Simulation summary

We ran r2SCAN on orthorhombic IrNiYb in #74 and found that its permittivity at 633 nm (ε1) is -11 and its permittivity at 633 nm (ε2) is 20.